{"compound": "lanthanum oxyselenide (La2O2Se)", "space_group": "P-3m1", "system": "+0.5% equibiaxial strain in (10-10)", "method": "GGA-PBEsol", "lattice constant c [Å]": 7.129, "crystallographic density Dx [g/cm³]": 6.385, "mean NN distance [Å]": 2.537, "shortest Se–neighbor distance in the first coordination shell [Å]": 3.105, "distance from selenium to the furthest atom in its first coordination sphere [Å]": 3.114, "relative change in the (10-10) interplanar spacing [%]": -0.445, "experiment": "unstrained La2O2Se (hexagonal La2O3 type, P-3m1): a = 4.07, c = 7.124 Å"}